Formula & Space group & Functional & Remark & Result & experiment \\
\hline
AmOI & P4/nmm & r²SCAN+rVV10 & - & calculated energy gap E$_g$ in the insulating spin channel 3.42 eV & - \\
FePd$_5$Au$_4$ & P4/mmm & DFT (r2SCAN) & - & formation energy per atom -0.12 eV atom⁻¹ & - \\
K$_3$HBr$_2$ & P-3m1 & r²SCAN+rVV10 & - & electron effective mass m$_n$* (density of states) 0.43 m0; effective conduction band density of states (300 K) 7.2e+18 cm⁻³; spacing of the two lowest CBs 1.39 eV; hole mass 6.9 m0; hole density-of-states effective mass 11 m0; VB effective density of states at 300 K 9.3e+20 cm⁻³ & - \\
Nb$_3$PoBr$_7$ & P3m1 & hybrid DFT (HSE06) & - & calculated energy gap 1.43 eV & - \\
Y$_3$Pd$_{12}$Ag & P4/mmm & DFT (r2SCAN) & metallic, and in good metals electrons carry most of the heat & B/G 2.90; v$_l$ 4.49 km/s; speed of sound (transverse waves) 2.18 km/s; mean sound velocity v$_m$ 2.45 km/s; Debye temperature 285 K; minimal lattice thermal conductivity (k$_{min}$) 0.75 W/m·K & - \\
LaAu$_9$Bi$_2$ & R-3m & DFT (r2SCAN) & - & N(E$_F$) with SOC 0.35 per eV per atom & - \\
Cs$_2$HgPo & Fm-3m & r²SCAN shifted to the HSE06 gap + spin-orbit coupling & - & refractive index in the long-wavelength limit 2.66; high-frequency relative permittivity 7.06; real refractive index (589 nm) 3.50; E$_{onset}$ (direct absorption, α = 1/μm) 1.86 eV; calculated excess of the optical onset over the energy gap 0.16 eV; E$_{onset}$ (direct absorption, α = 10/μm) 1.89 eV & - \\
Mo$_4$GaGeC$_2$ & P-6m2 & DFT (r2SCAN) & - & average volume of molybdenum atoms by Bader partitioning 13.5 Å³; average volume of gallium atoms by Bader partitioning 16.8 Å³; average volume of germanium atoms by Bader partitioning 17.0 Å³; average volume of carbon atoms by Bader partitioning 9.3 Å³ & - \\
ordered Zr$_{0.5}$Ti$_{0.5}$As$_{0.5}$P$_{0.5}$ & P6$_3$mc & DFT (r2SCAN) & - & shortest Ti–P distance 2.46 Å; shortest Zr–P distance 2.59 Å; shortest Ti–As distance 2.66 Å & - \\
Cu$_2$C$_4$N$_2$H$_3$SCl & P-1 & r²SCAN+rVV10 & - & calculated minimum direct energy gap 1.32 eV & - \\
SnAsTe$_3$ & R3m & r²SCAN+rVV10 & - & ħω_p (intraband, unscreened) 3.35 eV; minimum unscreened plasma energy over polarizations 3.17 eV; energy of the lowest plasmon mode 16.71 eV; interband absorption edge 0.52 eV; percentage of solar radiation absorbed by an opaque slab 39 %; T$_{vis}$ of a 10 nm film 11 % & - \\
CaMgP & I4/mmm & DFT (r2SCAN) & - & Ca 3d PDOS at E$_F$ (states/eV/Ca atom) 0.099; P 3p PDOS at E$_F$ (states/eV/P atom) 0.072 & - \\
Bi6AsO12 & R-3 & DFT (r2SCAN) & - & imaginary part of the interband dielectric function at 0.5 eV 5.4; imaginary part of the interband dielectric function at 0.75 eV 1.8; imaginary part of the interband dielectric function at 1 eV 1.0; imaginary part of the interband dielectric function at 1.25 eV 1.3; imaginary part of the interband dielectric function at 1.5 eV 1.2; imaginary part of the interband dielectric function at 2 eV 0.44 & - \\
YPO4 & Cmcm & DFT (r2SCAN) & - & electric field gradient (EFG) V$_{zz}$ at yttrium nuclei -6.02 ×10²¹ V/m²; asymmetry parameter of the electric field gradient at Y 0.92; electric field gradient (EFG) V$_{zz}$ at phosphorus nuclei 0.82 ×10²¹ V/m²; asymmetry parameter of the electric field gradient at P 0.37 & - \\
BaCaLa$_2$Rh & P4/mmm & DFT (r2SCAN) & - & abs(C$_Q$) for Ca 6.23 MHz; highest Ca NQR frequency 1.33 MHz; electric field gradient (EFG) V$_{zz}$ at lanthanum nuclei -5.92 ×10²¹ V/m²; asymmetry parameter of the electric field gradient at La 0.67; abs(C$_Q$) for La 29.5 MHz; highest La NQR frequency 6.01 MHz & - \\
NbMnNi & Imma & DFT (r2SCAN) & - & formation energy per atom -0.14 eV atom⁻¹ & - \\
Ca(NH3)2(BH4)2 & Pbcn & r²SCAN+rVV10 & - & ∂E$_g$/∂p 41.6 meV/GPa; calculated hydrostatic deformation potential of the gap (dE_g/dlnV) -0.86 eV; calculated derivative of the smallest direct gap with respect to ln V -0.86 eV; bulk modulus of elasticity 20.6 GPa & - \\
Li-exchanged natrolite (Li$_2$Al$_2$Si$_3$O$_{10}$·2H$_2$O) & - & DFT (r2SCAN) & - & ∂E$_g$/∂p 104 meV/GPa; calculated hydrostatic deformation potential of the gap (dE_g/dlnV) -4.40 eV; calculated derivative of the smallest direct gap with respect to ln V -4.40 eV; bulk modulus of elasticity 42.3 GPa & - \\
ZnMnSe$_2$ & R3m & DFT (r2SCAN) & - & B$_0$ 58 GPa & Zn0.5Mn0.5Se (alloy): bulk modulus 55 GPa (ultrasonic) \\
C$_{14}$H$_{13}$N$_3$O$_2$ & P-1 & r²SCAN+rVV10 & - & average volume per atom 9.4 Å3/atom & - \\
Sr$_2$Ni$_3$PtSb$_4$ & P-4m2 & DFT (r2SCAN) & - & average QTAIM charge of Sr 1.40 e; average QTAIM charge of Ni -0.33 e; average QTAIM charge of Pt -1.04 e; average QTAIM charge of Sb -0.20 e & - \\
LaIrSiH & P4/nmm & DFT (r2SCAN) & - & La 5d orbital occupancy per atom 2.0; E$_F$-referenced center of mass of the occupied La 5d partial DOS -3.04 eV; La 4f orbital occupancy per atom 0.2; E$_F$-referenced center of mass of the occupied La 4f partial DOS -2.27 eV; Ir 5d orbital occupancy per atom 8.0; E$_F$-referenced center of mass of the occupied Ir 5d partial DOS -3.59 eV & - \\
Ag$_2$ZnAl & Pmm2 & DFT (r2SCAN) & - & B$_0$ 101 GPa & - \\
CsAs$_2$S$_4$ & P-1 & r²SCAN+rVV10 & - & hole mass 5° off [10−1] 1.3 m0; hole effective mass m$_h$* at 10° from the b* axis 1.6 m0; hole mass 22° off [101] 5.0 m0 & - \\
Nb$_2$Ir$_2$GaSb & I-42d & DFT (r2SCAN) & - & electric field gradient (EFG) V$_{zz}$ at niobium nuclei -2.63 ×10²¹ V/m²; asymmetry parameter of the electric field gradient at Nb 0.93; abs(C$_Q$) for Nb 20.4 MHz; highest Nb NQR frequency 3.15 MHz; electric field gradient (EFG) V$_{zz}$ at gallium nuclei -0.73 ×10²¹ V/m²; asymmetry parameter of the electric field gradient at Ga 0.00 & - \\
Zr$_5$Pb$_3$Se & P6$_3$/mcm & DFT (r2SCAN) & - & L* value 73; CIELAB a* (+ red, − green) 3; b* value -1; C* (CIELAB color) 3 & - \\
Cs(NH$_3$)OH & C2/m & r²SCAN+rVV10 & - & average volume per atom 12.4 Å3/atom & - \\
Eu3AuO6 & P-1 & DFT (r2SCAN) & - & shortest Au–O distance 1.99 Å; shortest Eu–O distance 2.25 Å & - \\
Sr2MnAs2 & Ibam & r²SCAN+rVV10 & - & ∂E$_g$/∂p -33.4 meV/GPa; calculated hydrostatic deformation potential of the gap (dE_g/dlnV) 1.66 eV; calculated derivative of the smallest direct gap with respect to ln V 1.44 eV; d ln M/d ln V 0.24; bulk modulus of elasticity 49.8 GPa & - \\
Sc$_3$Cu$_2$Zn$_3$ & P-62m & DFT (r2SCAN) & - & wavelength of the dip in reflectivity 600 nm; reflectivity at the bottom of the spectral dip 55 % & - \\
Sc$_3$OsC$_3$ & Cmcm & DFT (r2SCAN) & - & imaginary part of the interband dielectric function at 3 eV 13; imaginary part of the interband dielectric function at 5 eV 8.1 & - \\
C22H34CoN2O20Zn & P-1 & r²SCAN+U+rVV10 & - & electric field gradient (EFG) V$_{zz}$ at nitrogen nuclei -3.00 ×10²¹ V/m²; asymmetry parameter of the electric field gradient at N 0.90; abs(C$_Q$) for N 1.48 MHz; highest N NQR frequency 1.44 MHz; electric field gradient (EFG) V$_{zz}$ at zinc nuclei -1.38 ×10²¹ V/m²; asymmetry parameter of the electric field gradient at Zn 0.94 & - \\